Simulation summary

Q: What does RPA@PBEsol give for Al2Mn3B2 [Cmmm] (spin-unpolarized) (remark: doubtful: it includes the strain energy of another functional's geometry)?
A: The energy relative to the ferromagnetic start is 44.03 meV per Mn atom.

Task: estimate the rev-vdW-DF2 result for NbMnAl [P63/mmc] (no spin) (remark: doubtful: it includes the strain energy of another functional's geometry).
Answer: energy relative to the ferromagnetic start 309.2 meV per Mn atom

Task: estimate the TM result for MnO4 [P2/m] (no spin) (remark: doubtful: it includes the strain energy of another functional's geometry).
Answer: energy relative to the ferromagnetic start 472.6 meV per Mn atom

Task: estimate the SCAN+rVV10 result for MnZr2S4 [Fd-3m] (ferromagnetic (001) planes stacked antiferromagnetically) (remark: doubtful: it includes the strain energy of another functional's geometry).
Answer: energy relative to the ferromagnetic start 21.10 meV per Mn atom

Task: estimate the r2SCAN result for ZrMn6AlIn3Sn2 [P-6m2] (spins alternating (10-11) planes) (remark: doubtful: it includes the strain energy of another functional's geometry).
Answer: energy relative to the ferromagnetic start 14.66 meV per Mn atom

Task: estimate the vdW-DF-C09 result for MnLa2BaS5 [I4/mcm] (spin-unpolarized) (remark: doubtful: it includes the strain energy of another functional's geometry).
Answer: energy relative to the ferromagnetic start 1309 meV per Mn atom

Task: estimate the LDA+U result for AlMnLa3S7 [P6_3] (spin-unpolarized) (remark: doubtful: it includes the strain energy of another functional's geometry).
Answer: energy relative to the ferromagnetic start 2398 meV per Mn atom

Task: estimate the r2SCAN result for MnNa2F6 [P-31m] (spin-unpolarized).
Answer: energy relative to the ferromagnetic start 3029 meV per Mn atom

Task: estimate the TM result for MnY2S4 [Cmc2_1] (ferromagnetic (001) planes stacked antiferromagnetically) (remark: doubtful: it includes the strain energy of another functional's geometry).
Answer: energy relative to the ferromagnetic start -3.24 meV per Mn atom

Task: estimate the LDA+U result for MnBa2B2O6 [C2/m] (ferromagnetic (001) planes stacked antiferromagnetically) (remark: doubtful: it includes the strain energy of another functional's geometry).
Answer: energy relative to the ferromagnetic start -1.62 meV per Mn atom

Q: What does r2SCAN give for GaMnInCl6 [P312] (ferromagnetic (10-11) planes stacked antiferromagnetically) (remark: doubtful: it includes the strain energy of another functional's geometry)?
A: The energy relative to the ferromagnetic start is -0.38 meV per Mn atom.

Task: estimate the r2SCAN result for MnPd2Al4 [R-3m] (spins alternating (10-10) planes) (remark: doubtful: it includes the strain energy of another functional's geometry).
Answer: energy relative to the ferromagnetic start 18.86 meV per Mn atom